Computed values

| Formula | System | Functional | Remark | NQCC C_Q for ¹⁷O [MHz] |
|---|---|---|---|---|
| reduced-density amorphous InGaZnO4 (ρ = 4.75 g cm⁻³) | O atom (bonded to 2 In and 1 Ga; 2.92 Å from the defect) at an O vacancy holding one H (charge -1; as H on metal; the missing O was bonded to 2 In and 1 Ga; nearest metals Ga at 1.9 Å, In at 2.0 Å, In at 2.2 Å, Zn at 3.3 Å and Zn at 3.4 Å) | LAK on r²SCAN geometries | such values missed their lab check; a learned potential made the glass; the structure isn't a minimum in HSE06; metals trap two of the electrons, and in HSE06 such forms are almost never as stable as charge +1 | 4.36 |